r2SCAN-D4//ωB97X-D3(BJ) predicts that the gas-phase dipolar dissociation e⁻ + Sn(O<sub>2</sub>CH) → Sn⁺ + O<sub>2</sub>CH⁻ + e⁻ (remark: not checked against measurements) has a thermochemical threshold energy at 0 K of 7.99 eV.
CCSD(T)//ωB97X-D3(BJ) gives the GeCl(OH)⁺ + Cl + 2e⁻ channel in electron ionization of gaseous GeCl<sub>2</sub>(OH) (remark: not checked against measurements) a thermochemical threshold energy at 0 K of 11.81 eV.
PBE0-D3(BJ)//ωB97X-D3(BJ) gives the FeCl<sub>2</sub>⁺ + O + 2e⁻ channel in electron ionization of gaseous FeOCl<sub>2</sub> (remark: not checked against measurements; the double hybrid and the other functionals disagree) a thermochemical threshold energy at 0 K of 12.18 eV.
CCSD(T)//ωB97X-D3(BJ) predicts that the DEA reaction of an isolated Mo(N<sub>2</sub>) molecule yielding Mo⁻ and neutral N<sub>2</sub> (remark: not checked against measurements) has a thermochemical threshold energy at 0 K of -0.70 eV.
ωB97M-V//ωB97X-D3(BJ) gives dissociative ionization of gaseous Mo(C<sub>6</sub>H<sub>6</sub>)(CO)<sub>2</sub> by electron impact to give Mo(C<sub>6</sub>H<sub>6</sub>)(CO) + CO⁺ + 2 e⁻ (remark: not checked against measurements) a thermochemical threshold energy at 0 K of 16.07 eV.
B2GP-PLYP-D3(BJ)//ωB97X-D3(BJ) gives the ionizing electron–CuCl(NH<sub>2</sub>) collision in the gas phase that yields the CuCl cation, a neutral NH<sub>2</sub> fragment and 2 free electrons (remark: not checked against measurements; the double hybrid and the other functionals disagree) a thermochemical threshold energy at 0 K of 11.62 eV.
B2GP-PLYP-D3(BJ)//ωB97X-D3(BJ) predicts that the gas-phase dissociative ionization e⁻ + TaMeCl2 → TaCl2 + CH3⁺ + 2 e⁻ (remark: not checked against measurements; a ground state's spin is unsure) has a thermochemical threshold energy at 0 K of 12.79 eV.
ωB97M-V//ωB97X-D3(BJ) predicts that the dissociation of an isolated GeCl<sub>2</sub>(OH) molecule into GeCl(OH) and Cl⁻ upon capture of a free electron (remark: not checked against measurements) has a thermochemical threshold energy at 0 K of -1.82 eV.
r2SCAN-D4//ωB97X-D3(BJ) predicts that the gas-phase dissociative electron attachment e⁻ + Ru(CO)3(tBu-dad) → Ru(CO)2(tBu-dad)⁻ + CO (tBu-dad: 1,4-di-tert-butyl-1,4-diazabutadiene) (remark: not checked against measurements) has a thermochemical threshold energy at 0 K of -0.02 eV.
ωB97M-V//ωB97X-D3(BJ) gives dissociative electron capture by gaseous BBr<sub>2</sub>I to give BBr<sub>2</sub>⁻ and atomic iodine (remark: not checked against measurements) a thermochemical threshold energy at 0 K of 1.69 eV.
ωB97M-V//ωB97X-D3(BJ) predicts that gas-phase H⁺ formation via e⁻ + NH → N + H⁺ + 2e⁻ (remark: not checked against measurements) has a thermochemical threshold energy at 0 K of 16.91 eV.
B2GP-PLYP-D3(BJ)//ωB97X-D3(BJ) gives the production of CF<sub>3</sub>⁻ plus C<sub>2</sub>F<sub>3</sub> by dissociative attachment of a free electron to vapor-phase C<sub>3</sub>F<sub>6</sub> (parent molecule: hexafluoropropene) (remark: not checked against measurements) a thermochemical threshold energy at 0 K of 2.97 eV.
B2GP-PLYP-D3(BJ)//ωB97X-D3(BJ) predicts that the dissociation of an isolated ReOCl molecule into ReCl and O⁻ upon capture of a free electron (remark: not checked against measurements; a ground state's spin is unsure) has a thermochemical threshold energy at 0 K of 5.45 eV.
CCSD(T)//ωB97X-D3(BJ) predicts that the gas-phase dissociative electron attachment e⁻ + AlH2Et → AlH2⁻ + C2H5 (remark: not checked against measurements) has a thermochemical threshold energy at 0 K of 2.14 eV.
CCSD(T)//ωB97X-D3(BJ) predicts that the gas-phase dissociative ionization e⁻ + SiH2(OSiMe3) → SiH(OSiMe3) + H⁺ + 2 e⁻ (remark: not checked against measurements) has a thermochemical threshold energy at 0 K of 16.01 eV.
PBE0-D3(BJ)//ωB97X-D3(BJ) gives the gas-phase dissociative ionization e⁻ + Ru(allyl)I(CO)3 → RuI(CO)3 + allyl⁺ + 2 e⁻ (remark: not checked against measurements) a thermochemical threshold energy at 0 K of 10.64 eV.
PBE0-D3(BJ)//ωB97X-D3(BJ) predicts that the gas-phase ion-pair formation e⁻ + PH2(NEtMe) → PH2⁻ + NEtMe⁺ (rearranged) + e⁻ (remark: not checked against measurements) has a thermochemical threshold energy at 0 K of 6.77 eV.
r2SCAN-D4//ωB97X-D3(BJ) predicts that the dissociation of an isolated AsCl<sub>2</sub>(SH) molecule into AsCl(SH) and Cl⁻ upon capture of a free electron (remark: not checked against measurements) has a thermochemical threshold energy at 0 K of -0.43 eV.
ωB97M-V//ωB97X-D3(BJ) predicts that the gas-phase dissociative ionization e⁻ + AlH3(NHMe2) → AlH3 + HNMe2⁺ + 2 e⁻ (remark: not checked against measurements) has a thermochemical threshold energy at 0 K of 9.53 eV.
B2GP-PLYP-D3(BJ)//ωB97X-D3(BJ) gives the gas-phase dissociative ionization e⁻ + NHCl2 → NCl2 + H⁺ + 2 e⁻ (remark: not checked against measurements) a thermochemical threshold energy at 0 K of 16.86 eV.
CCSD(T)//ωB97X-D3(BJ) predicts that dissociative electron capture by gaseous ReF<sub>3</sub> to give ReF<sub>2</sub>⁻ and atomic fluorine (remark: not checked against measurements) has a thermochemical threshold energy at 0 K of 2.57 eV.
ωB97M-V//ωB97X-D3(BJ) gives the gas-phase dissociative electron attachment e⁻ + PEt3 → PEt2⁻ + C2H5 (remark: not checked against measurements) a thermochemical threshold energy at 0 K of 2.26 eV.
PBE0-D3(BJ)//ωB97X-D3(BJ) gives the gas-phase ion-pair formation e⁻ + InCp → In⁺ + Cp⁻ + e⁻ (remark: not checked against measurements) a thermochemical threshold energy at 0 K of 7.22 eV.
ωB97M-V//ωB97X-D3(BJ) predicts that the gas-phase dissociative electron attachment e⁻ + GeF4(PMe3) → GeF3(PMe3)⁻ (as loosely held pieces) + F (remark: not checked against measurements) has a thermochemical threshold energy at 0 K of 1.81 eV.